HSE run on β-Ga2O3 (C2/m), Al on Ga's site next to Li on Ga's site, charge +1, spin 3/2, on the Ga site with 4 O at a mean 1.84 Å and the Ga site with 6 O at a mean 2.00 Å, about C1 symmetry, nucleus: O with 2 Ga at 1.89 to 2.01 Å and 1 Li at 1.93 Å, 3.05 Å from the atom with the most spin (remark: the ground state is unsure) finished: principal ¹⁷O hyperfine value (smallest in size) = 21.3 MHz, principal ¹⁷O hyperfine value (middle in size) = 21.6 MHz, principal ¹⁷O hyperfine value (largest in size) = -104 MHz, core-polarization part of the isotropic ¹⁷O hyperfine coupling = 35.7 MHz
r²SCAN run on TaN (P-6m2, no. 187), cleavage along a (10-10) plane doped with O at N sites, WC structure type, 2.95 O/nm² = 1 per 4 primitive 2D cells, no net cell charge, interplanar spacing at the cut 1.70 Å, terminations N and Ta on the two faces (remark: r2SCAN probably overstates the clean faces' magnetism) finished: traction (at a rigid opening of 2.2 Å) = 0.79 GPa
r2SCAN ΔSCF on r2SCAN+rVV10 geometries run on hydroxylated anatase TiO2(001), with 4.7 terminal OH per nm², surface O atom (bonded to Ti, and to Ti of the adsorbate; 0.4 Å above the adsorbate-free surface's top heavy atom) beside the adsorbed product of the step O-TiCl3* + H2O → O-TiCl2(OH)* + HCl (earlier: TiCl4 binds at O-H and loses Cl as HCl), coverage 0.78 per nm² (remark: its lab check passed, but had no case like this; the real surface's full reconstruction is left out; the product may have lower forms) finished: core-level O 1s binding energy (from the vacuum level of the adsorbate-free surface, calibrated to one measured line) = 535.75 eV, core-level O 1s binding-energy shift (relative to the substrate's own line) = 0.10 eV, initial-state part of the O 1s shift (relative to the substrate's own line) = -0.12 eV, final-state (screening) part of the O 1s shift (relative to the substrate's own line) = 0.22 eV
r²SCAN run on BAs:Te (F-43m, N_Te = 5.7×10²⁰ cm⁻³, 1.56% of As sites), regularly spaced neutral dopants, constrained to the pristine r2SCAN cell, no SO coupling (remark: the same calculation in HSE06 missed its lab check) finished: optical effective mass (undoped host with as many electrons in rigid bands) = 0.330 m_e, unscreened plasma energy (undoped host with as many electrons in rigid bands) = 1.54 eV
RPBE + defect scattering theory run on Al4Ca (I4/mmm, no. 139), reconfigured defect derived from C substituting for Ca (remark: not checked against measurements; a host atom left its site as it relaxed; may depend on the cell's size) finished: residual resistivity in the dilute limit (averaged over directions) = 76.6 μΩ cm per at.%
HSE run on O on C's site with added H near the interface of nitrided SiO2 on the polar faces of 4H-SiC, 0.9 Å into the 4H-SiC from interface 1, the Si face, (0001), of 4H-SiC against nitrided SiO2 (remark: one site in one model; not checked against measurements) finished: binding energy (positive if bound) relative to interstitial H 4.9 Å into the 4H-SiC (Fermi level at the VBM of 4H-SiC) = 0.71 eV, binding energy (positive if bound) relative to interstitial H 4.9 Å into the 4H-SiC (Fermi level at mid-gap of 4H-SiC) = 2.42 eV, binding energy (positive if bound) relative to interstitial H 4.9 Å into the 4H-SiC (Fermi level at the CBM of 4H-SiC) = 1.20 eV
r²SCAN run on germanium (space group Fd-3m) substitutionally doped with manganese to 6.8×10²⁰ atoms/cm³ (1.56 atomic percent), neutral dopants in a periodic supercell, undoped r2SCAN lattice parameters, without SOC, CBM taken at L (remark: not checked against measurements; its carriers are neither clearly free nor bound; the valence band edge is ill-defined) finished: computed mean energy of the majority-spin impurity band in the gap (above the valence band edge) = 0.18 eV, computed bottom of the majority-spin impurity band in the gap (above the valence band edge) = 0.00 eV, computed top of the majority-spin impurity band in the gap (above the valence band edge) = 0.45 eV, filling of the majority-spin impurity band in the gap = 0.0 %, share on Mn of the majority-spin impurity band in the gap = 16 %, share on Mn's neighbors of the majority-spin impurity band in the gap = 23 %
HSE run on cubic diamond (C), C self-interstitial next to substitutional As (C_i–As_C), lowest formation energy configuration for each q finished: transition level above valence band (0/-1) = 4.25 eV, pressure coefficient of the transition level's height above the valence band (0/-1) = 2 meV/GPa, pressure coefficient of the transition level's depth below the conduction band (0/-1) = 4 meV/GPa
r²SCAN run on amorphous InGaO_x (In/Ga = 1/5), Ga atom (bonded to 4 O; 3.49 Å from the defect) at interstitial H (charge -1; as a hydroxyl; nearest metals Ga at 2.4 Å, In at 2.6 Å, Ga at 2.6 Å, Ga at 2.9 Å and In at 3.2 Å) (remark: such values missed their lab check; a learned potential made the glass; metals trap two of the electrons, and in HSE06 such forms are almost never as stable as charge +1; includes a lasting rearrangement of the glass; the sign means little, as η is near 1) finished: quadrupole coupling C_Q of ⁷¹Ga = 11.9 MHz, field-gradient asymmetry η = 0.95
ωB97M-V/SMD//B3LYP-D4 run on cleavage of the Si–O bond by aqueous OH⁻ in the Si(OH)F2-OSiH3 cluster model of SiO2, no further explicit solvent waters, etchant at 1 M, associative pathway (remark: this method missed its lab check; with so few waters the separated reactants lie too high, so the etchant seems too reactive) finished: electronic energy of the reactant complex relative to the separated reactants = -119.8 kJ/mol, electronic energy of the first transition state relative to the separated reactants (Si-O forms and H transfer) = -54.1 kJ/mol, electronic energy of the intermediate relative to the separated reactants (adduct) = -161.7 kJ/mol, electronic energy of the second transition state relative to the separated reactants (Si-O breaks) = -85.2 kJ/mol, electronic energy of the product complex relative to the separated reactants = -110.5 kJ/mol
r²SCAN run on amorphous indium gallium zinc oxide with an atomic ratio of In:Ga:Zn = 2:3:1, Ga atom (bonded to 4 O; 3.79 Å from the defect) at interstitial H (charge -1; as H on metal; nearest metals Ga at 1.6 Å, In at 2.0 Å, Zn at 3.0 Å, Ga at 3.1 Å and In at 3.5 Å) (remark: not checked against measurements; a learned potential made the glass; usually not the lowest form at this charge; includes a lasting rearrangement of the glass; without the cell's charged background, about 0.2 eV higher per unit of positive charge; with the core hole its sign may differ) finished: initial-state Ga 1s binding-energy shift (relative to its element's mean in the defect-free film) = -0.22 eV, initial-state Ga 1s binding-energy shift (relative to the same atom without the defect) = -0.02 eV
r2SCAN on HSE06 geometries run on wurtzite GaN (P63mc), Mg on Ga's site next to Mn on Ga's site, charge +1, spin 1, about Cs symmetry, nucleus: N with 1 Mn at 1.76 Å, 2 Ga at 2.02 Å and 1 Mg at 2.14 Å, 1.76 Å from the atom with the most spin finished: net spin on the atom (in its Voronoi cell) = 0.005 electrons